First-principles data

Compound  Case  Functional  Remark  Result
a-Si₃N₄ with 4.3 NH₂/nm² and 4.3 NH/nm²  reaction N-H* + Hf(NMe2)4 → N-Hf(NMe2)3* + HNMe2 (Hf(NMe2)4 = tetrakis(dimethylamido)hafnium) at a full inhibitor layer of CF3COOH (bound by CF3COOH + NH2* → C2O2F3* + NH3; 3.4 per nm²), less one molecule per cell,, 1.16 nm² cell, gas at 10 Pa  transition-state theory on ωB97M-V//r²SCAN+rVV10  not checked against measurements; its edge-sharing tetrahedra may be unusually reactive; one patch of a glass that a learned potential made; the slab has a lower form; with estimated vibrations  log₁₀ of the net reaction rate per surface site (s⁻¹) at 150 °C, side reactions ignored -4.5; log₁₀ of the net reaction rate per surface site (s⁻¹) at 250 °C, side reactions ignored -4.8; log₁₀ of the net reaction rate per surface site (s⁻¹) at 350 °C, side reactions ignored -4.9
amorphous Ta2O5 with 4.7 OH per nm²  reaction O-H* + MoCl5 → O-MoCl4* + HCl at a full inhibitor layer of (dimethylamino)trimethylsilane (bound by SiMe3(NMe2) + H* → SiC3H9* + C2H7N; 3.9 per nm²), 1.27 nm² cell, gas at 10 Pa  transition-state theory on rev-vdW-DF2//r²SCAN+rVV10  not checked against measurements; a surface atom is drawn up, over an unknown barrier; from a constrained structure, not a true saddle; one patch of a glass that a learned potential made; the final products' energy is unknown; the slab has a lower form; with estimated vibrations  log₁₀ of the net reaction rate per surface site (s⁻¹) at 250 °C, side reactions ignored -37.1; log₁₀ of the net reaction rate per surface site (s⁻¹) at 400 °C, side reactions ignored -29.0; log₁₀ of the net reaction rate per surface site (s⁻¹) at 550 °C, side reactions ignored -23.7